First-principles data

rVV10 run on P₂Se₃ (No. 164) finished: polycrystalline shear modulus in the Voigt-Reuss-Hill approximation = 21.12 GPa, isotropic Young's modulus in the Voigt–Reuss–Hill (VRH) scheme = 54.18 GPa, elastic constant C11 = 110.8 GPa, elastic constant C12 = 29.20 GPa, elastic constant C13 = 17.81 GPa
r²SCAN run on SnSi7 (R3m), -3% biaxial strain in the (0001) plane, other dimensions held finished: average distance from each atom to its closest neighbor = 2.344 Å, shortest Sn nearest-neighbour distance = 2.470 Å, largest Sn–ligand distance in the first coordination shell = 2.556 Å
PET-OMat-S (machine-learned potential) run on FeRhF₆ (No. 148) finished: polycrystalline shear modulus in the Voigt-Reuss-Hill approximation = 34.13 GPa, isotropic Young's modulus in the Voigt–Reuss–Hill (VRH) scheme = 77.28 GPa, elastic constant C11 = 71.37 GPa, elastic constant C12 = -8.79 GPa, elastic constant C13 = 32.23 GPa, elastic constant C33 = 94.72 GPa
r²SCAN run on Hf₂SnC MAX phase finished: theoretical electronic band gap = 0.00 eV
PET-MAD-S 1.6 (machine-learned potential) run on Sr₂Au (No. 64) finished: E_f = -0.52 eV/atom
LAK run on Ca2PdH4 (I4/mmm) finished: E_f = -0.63 eV/atom
r2SCAN+D3(BJ) run on NaLiBeS2 (Ima2) finished: ⟨ε∞⟩ = 3.967, directionally averaged long-wavelength refractive index = 1.992
r²SCAN run on ZrSnO₄ (No. 119), +0.8% biaxial strain in the (001) plane (remark: without LO-TO splitting) finished: highest Γ-point phonon frequency = 693 cm^-1
r²SCAN run on Mg₂ScCu (No. 216) finished: E_f = -0.07 eV/atom
r²SCAN run on BaRhNiGa2 (I-4m2) finished: D(E) averaged from about 0.2 eV below to about 0.2 eV above EF = 0.377 states/eV per atom, ħω_p (directional average) = 3.942 eV, in-plane Drude plasma frequency = 3.658 eV, c-axis Drude plasma frequency = 4.457 eV, orientationally averaged ρλ figure of merit = 19.22 10⁻¹⁶ Ω m², in-plane ρλ product = 22.52 10⁻¹⁶ Ω m²
PET-OMAD-S (machine-learned potential) run on cubic CsK₂Sb finished: bulk modulus B0 = 14 GPa
PET-MAD-S 1.6 (machine-learned potential) run on Ca₆Se₃O₂ (No. 12), -1% biaxial strain in the (001) plane (remark: without LO-TO splitting) finished: highest Γ-point phonon frequency = 313 cm^-1